First-principles data

Calculations on cubic Rb6MgCl8 [Fm-3m, #225] with DFT (r2SCAN) yield a r2SCAN phonon thermal conductivity in the a direction at room temperature from Boltzmann transport theory of 0.90 W/m·K, a phonon thermal conductivity along b at room temperature from r²SCAN Boltzmann transport calculations of 0.90 W/m·K, a lattice thermal conductivity along the c axis at room temperature (BTE, r2SCAN) of 0.90 W/m·K, a r2SCAN BTE mean free path Λ50 at 50% thermal conductivity accumulation at room temperature of 14.1 nm, an average lattice thermal conductivity κL at room temperature without isotope scattering (Boltzmann transport equation, r2SCAN) of 0.90 W/m·K and a four-phonon contribution to the total scattering rate of heat-carrying phonons at room temperature (BTE, r2SCAN) of 14.3 %.

Calculations on tetragonal BaCdAsF [P4/nmm, #129] with r2SCAN+rVV10 yield a max. principal κL (300 K, BTE, r2SCAN) of 4.10 W/m·K and a gain in phonon thermal conductivity at room temperature on removing isotope scattering (r2SCAN with a dispersion correction) of 0.44 %.

Calculations on n = 3 Ruddlesden-Popper Ca4Ti3O10 with r2SCAN+rVV10 yield a mean atomic volume of 12 Å³ per atom.

With DFT (r2SCAN), we obtain for orthorhombic Mg2CoGa3 [Cmcm, #63] a modulus of elasticity in shear of 46 GPa and an E of 117 GPa.

Calculations on hexagonal ZrAuGa [P-6m2, #187] with DFT (r2SCAN) yield a mean atomic volume of 19 Å³ per atom.

With hybrid DFT (HSE06), we obtain for SrAl2As2O7 [R32] (remark: without LO-TO splitting) an ω_max(Γ) of 1050 cm^-1.

With an independent-particle absorption spectrum (r2SCAN+rVV10, shifted to HSE06's gap), we obtain for cubic ordered Mg0.75Zn0.25O [Pm-3m, #221] (remark: by direct transitions alone, 1.11 eV above the indirect gap) an absorption onset (α = 1 μm⁻¹) of 5.37 eV.

With DFT (r2SCAN), we obtain for Zr8C3N2 [R-3m] a second-largest principal plasma energy ħω_p as a fraction of the largest of 1, a fraction of incident solar radiation absorbed by a flat surface of 47 %, a T_vis (daylight, 10 nm thick film) of 33 %, a plasmonic FOM (−Re ε/Im ε) at 633 nm of 0.16, a reflectance at 633 nm of 54 % and a reflectance difference between polarizations at 633 nm of 4 points.

Calculations on NaCl-type HfC with r2SCAN, from the Fermi surface yield a directionally averaged Drude plasma energy of 3.74 eV.

With r2SCAN+rVV10, we obtain for monoclinic Sb3Te2S2 [C2/m, #12] an E_f of -0.1 eV/atom.

With HSE06 with spin-orbit coupling, on the junction's k-mesh, we obtain for KMgP [P4/nmm] a computed SOC-included band gap of the junction's host crystal of 2.48 eV.

With DFT (r2SCAN), we obtain for V3SiN [Cmcm] a bulk modulus B0 of 237 GPa.

With hybrid DFT (HSE06), we obtain for AgBi3O6 [P2/m] a computed smallest valence-to-conduction band separation at the same k-point of 1.65 eV.

With r2SCAN+rVV10, we obtain for monoclinic Li2SiSe3 [Cc, #9] a max. principal κL (300 K, BTE, r2SCAN) of 4.49 W/m·K.

Calculations on tetragonal ErRh2Si2 [I4/mmm, #139] with DFT (r2SCAN) yield an E_f of -1.2 eV/atom.

Calculations on orthorhombic SrCaMnTiO6 [Pma2, #28] with r2SCAN+U yield a mean atomic volume of 11 Å³ per atom.

Calculations on orthorhombic Zr3Fe4Ge4 [Immm, #71] with DFT (r2SCAN) yield a modulus of elasticity in shear of 74 GPa and an E of 190 GPa.

With r2SCAN, from the Fermi surface, we obtain for AlB2-type HfB2 [P6/mmm] a directionally averaged Drude plasma energy of 4.86 eV.

Calculations on InGa2AlO6 [P-1] with DFT (r2SCAN) yield a mean atomic volume of 11 Å³ per atom.

Measurements on In2O3 (Ia-3) find a formation enthalpy of -221.3 kcal/mol, or -1.919 eV/atom (298 K). With DFT (r2SCAN), we obtain for Rh2O3(II)-type In2O3 an E_f of -1.8 eV/atom.

Calculations on Cu2HgO4 [I41/a] with r2SCAN with the gap of HSE06, with independent particles yield a 248 nm k value of the film of 1.50 and a thin-film refractive index (n) at λ = 248 nm of 1.73.

With DFT (r2SCAN), we obtain for Sc2Sn2O7 [P21/c] (remark: without LO-TO splitting) an ω_max(Γ) of 970 cm^-1.

Calculations on chalcopyrite BeGeAs2 with phonons at Γ and the response to a field (r2SCAN) yield a low-frequency dielectric constant used as input to AMSET of 12.2 and an effective polar-optical-phonon (POP) energy of 34 meV.

With ensemble Monte Carlo (on r2SCAN's valleys corrected by HSE06), we obtain for Zn4TeSe3 [R3m] an average electron transit velocity for the first 50 nm traveled in a 100 kV/cm field of 3.47 10⁷ cm/s and a v_drift (electrons, F = 100 kV/cm) of 0.82 10⁷ cm/s.

With r2SCAN+rVV10, we obtain for La3ZnSi2 [Cmcm] a bulk modulus B0 of 60 GPa.

Calculations on trigonal TaVC [P3m1, #156] with DFT (r2SCAN) yield a bulk modulus B0 of 250 GPa.

With PBEsol+DMFT at 600 K with no U on the anions, paramagnetic, at long wavelengths, we obtain for monoclinic SrLaMnSbO6 [Pc, #7] a long-wavelength index of refraction from dynamical mean-field theory of 2.142.

Calculations on NaCa3MgFeSi4O14 [P1] with r2SCAN+U, with HSE06's ε∞ yield a highest optical phonon frequency for q → 0 including the nonanalytic term of 1101 cm^-1.

With Boltzmann equation in the hybrid HSE06, we obtain for tetragonal AgCuZnSiTe4 [I-4, #82] (temperature: 300) an orientationally averaged κph at room temperature from the BTE with HSE06 force constants of 2.97 W/m·K, a κL along the lowest-κ direction at room temperature (HSE06, BTE) of 2.92 W/m·K, a ratio of largest to smallest principal lattice thermal conductivity at room temperature from the phonon Boltzmann equation at the HSE06 level of 1.02, a HSE06 average phonon linewidth-to-frequency ratio at room temperature of 2.1 % and a proportion of lattice thermal conductivity due to interband phonon tunnelling at room temperature (Boltzmann transport, HSE06) of 3.03 %.

Calculations on Pt4Cu3Ge [I4/mmm] with DFT (r2SCAN) yield an E_f of -0.3 eV/atom.

Calculations on tetragonal PdVO4 [I4_1md, #109] with DFT (r2SCAN) yield a mean atomic volume of 10 Å³ per atom.

With strained cells' stresses (r2SCAN+rVV10), we obtain for orthorhombic MgSiN2 [Pna21] an input longitudinal modulus for the AMSET calculation of 339 GPa.